Compound & Space group & System & Method & Remark & Result \\
\hline
ordered Tl$_2$S$_{0.5}$Te$_{0.25}$Se$_{0.25}$ & P$\bar{1}$ & - & DFT (PBEsol) & - & average volume per atom 30.8 A^3/atom \\
FeCo$_2$Ga & Fm$\bar{3}$m & $\mathrm{Hf_{Ga}}$, 12.5% Hf substitution & DFT (PBEsol) & - & a 5.699 Å; average distance from the dopant site to its 8 nearest neighbors 2.516 Å; volume change per atom 2.092 % \\
SrMo31 & Fm-3m & - & r2SCAN meta-GGA & - & a 12.69 Å \\
Y5As3 & P-31m & Si substituting for As, 1 in 18 & r2SCAN meta-GGA & - & electronic density of states near the Fermi level (within about 0.4 eV) 0.668 states/eV per atom \\
Ba$_3$ZrRu$_2$O$_9$ & P6$_3$/mmc & $\mathrm{Pb_{Ru}}$, 1/4 substitution & DFT-LDA & doubtful: it includes the strain energy of another functional's geometry & substitution energy E$_{sub}$ 1.96 eV \\
ordered Ga$_{0.5}$Al$_{0.5}$As & P3m1 & $\mathrm{Sn_{Al}}$ (site 3 of 3), 1/9 substitution & DFT (PBEsol) & - & substitution energy E$_{sub}$ 1.48 eV \\
Hf$_2$PtPb & P4/mmm & - & HSE06 hybrid DFT & - & computed band gap E$_g$ 0.00 eV \\
YNi$_2$SiP & I4mm & (100) surface, 7.7 Å thick layer & HSE06 hybrid DFT & - & electronic density of states near the Fermi level (within about 0.2 eV) 0.346 states/eV per atom \\
PtSbSe & Pmn2$_1$ & (010) surface, 15.5 Å thick layer & DFT (PBEsol) & - & computed band gap E$_g$ 0.00 eV \\
ZrMoSe$_3$Te & P3m1 & $\mathrm{As_{Se}}$ (site 2 of 3), 1/12 substitution & r²SCAN+rVV10 & - & substitution energy E$_{sub}$ 1.30 eV \\
Ni2CuAl & R-3m & Si substituting for Al, 25% Si & DFT (PBEsol) & - & electronic density of states near the Fermi level (within about 0.4 eV) 1.024 states/eV per atom \\
ordered YSc$_{0.5}$In$_{0.5}$N$_2$ & Pmm2 & (110) surface, 8.4 Å thick layer & r2SCAN meta-GGA & - & E$_{vac}$ − E$_{CBM}$ 2.87 eV \\
Mg$_2$Rh$_6$C & Fm$\bar{3}$m & (111) surface, 9.0 Å thick layer & r²SCAN+D3(BJ) & - & work function Φ 4.67 eV \\
ScMoCr$_4$ & F$\bar{4}$3m & - & rMS-RPBEl & - & E$_{form}$ 0.18 eV per atom \\
Ti6C5 & - & (110) film, about 9 Å thick, with Hf for the outermost Ti & r2SCAN meta-GGA & - & electronic density of states near the Fermi level (within about 0.2 eV) 0.431 states/eV per atom \\
Ir$_4$Al & I4/m & (101) surface, 9.7 Å thick layer & DFT-LDA & - & work function Φ 5.23 eV \\